Calculated properties

Compound & System & Functional & Remark & Result \\
\hline
pristine (100) surface of TiN & reaction MoO2(acac)2 → C10H13MoO6* + H* (by C-H scission, with the H going to the surface's N; MoO2(acac)2 = bis(acetylacetonato)dioxomolybdenum), 1.78 nm² supercell, gas pressure 10 Pa & transition-state theory on rev-vdW-DF2//r²SCAN+rVV10 & this method missed its lab check on sticking probabilities; crowded by its periodic images; the adsorbed molecule has a nearly broken bond; with estimated vibrations & log10(k/s⁻¹) from the adsorbed state at 250 °C 2.2 \\
bare W(110) & reaction [C6H5N]H* + HfCp(NMe2)3 → [C6H5N]Hf(C5H5)(NMe2)2* + HNMe2 (HfCp(NMe2)3 = (cyclopentadienyl)tris(dimethylamido)hafnium) at a full inhibitor layer of aniline (bound by aniline → C6H6N* + ½ H2; 2.7 per nm²), 1.48 nm² cell, gas at 10 Pa & transition-state theory on rev-vdW-DF2//r²SCAN+rVV10 & not checked against measurements; with estimated vibrations & log10(k/s⁻¹) from the adsorbed state at 250 °C -6.8 \\
clean (110) facet of Mo & reaction MoCl5 → MoCl4* + Cl* at a full inhibitor layer of octylphosphonic acid (bound by OctPO3H2 → PC8H18O3* + ½ H2; 5.9 per nm²), less one molecule per cell,, 1.54 nm² supercell, gas pressure 10 Pa & transition-state theory on optB88-vdW//r²SCAN+rVV10 & not checked against measurements; each molecule is taken to wait as the bound ion; from a constrained structure, not a true saddle; the adsorbed precursor is ionized, so this holds only at about one per cell; the reference layer relaxed to a lower form; the top may be a constrained point on the way into the layer; with estimated vibrations & log10(k/s⁻¹) from the adsorbed state at 400 °C -6.7 \\
wurtzite CoO(0001) with 5.7 bridging OH per nm² (a model of cobalt's native oxide) & reaction Mo(cht)(CO)3 → Mo(cht)(CO)2* + CO (Mo(cht)(CO)3 = tricarbonyl(cycloheptatriene)molybdenum), 1.40 nm² cell, gas at 10 Pa & transition-state theory on rev-vdW-DF2//r²SCAN+rVV10 & this method missed its lab check on sticking probabilities; an approximate top, which may be no true saddle; includes a rearrangement of the surface; the adsorbed molecule has a nearly broken bond; the saddle may be that of another motion; this method nearly closes the oxide's gap & log10(k/s⁻¹) from the adsorbed state at 250 °C 6.2 \\
bare Ru(0001) & reaction TiBr4 → TiBr4* (between the inhibitors) at a full inhibitor layer of butanethiol (bound by BuSH → C4H9S* + ½ H2; 5.7 per nm²), less one molecule per cell,, 1.57 nm² cell, gas at 10 Pa & transition-state theory on optB88-vdW//r²SCAN+rVV10 & not checked against measurements; from a constrained structure, not a true saddle; the adsorbed precursor is ionized, so this holds only at about one per cell; the inhibitors move aside, over an unknown barrier; the top may be a constrained point on the way into the layer; with estimated vibrations & log10(k/s⁻¹) from the adsorbed state at 400 °C 2.4 \\
amorphous Al$_2$O$_3$ film surface with an areal OH density of 7.2/nm² & reaction O-H* + MoO2(acac)2 → O-MoO2(acac)* + Hacac (MoO2(acac)2 = bis(acetylacetonato)dioxomolybdenum) at a full inhibitor layer of aniline (bound by aniline + OH* → C6H6N* + H2O; 4.5 per nm²), less one molecule per cell,, 1.11 nm² supercell, gas pressure 10 Pa & transition-state theory on HSE06-D3(BJ)//r²SCAN+rVV10 & not checked against measurements; a higher saddle may lie on the way; crowded by its periodic images; from a constrained structure, not a true saddle; one patch of a glass that a learned potential made; the slab has a lower form; the top may be a constrained point on the way into the layer; with estimated vibrations & log10(k/s⁻¹) from the adsorbed state at 250 °C -27.7 \\
amorphous HfO2 with 6.7 OH per nm² & reaction Hf(NMe2)4 → HfC8H24N4(H)* (in which the surface's O-H bond parts, with what it took from the surface in brackets; Hf(NMe2)4 = tetrakis(dimethylamido)hafnium) at a full inhibitor layer of FC6H4NH2 (bound by FC6H4NH2 + OH* → C6H5NF* + H2O; 3.3 per nm²), 1.19 nm² cell, gas at 10 Pa & transition-state theory on optB88-vdW//r²SCAN+rVV10 & not checked against measurements; one patch of a glass that a learned potential made; with estimated vibrations & log10(k/s⁻¹) from the adsorbed state at 250 °C 5.5 \\
clean (111) facet of Pt & reaction Ru(dmpd)2 → Ru(dmpd)* + dmpd* (Ru(dmpd)2 = bis(2,4-dimethylpentadienyl)ruthenium), 1.07 nm² supercell, gas pressure 10 Pa & transition-state theory on optB88-vdW//r²SCAN+rVV10 & r2SCAN+rVV10 missed its lab check on sticking probabilities; a higher saddle may lie on the way; an unconfirmed saddle; its electronic state is in doubt; the adsorbed molecule has a nearly broken bond; with estimated vibrations & log10(k/s⁻¹) from the adsorbed state at 250 °C 0.3 \\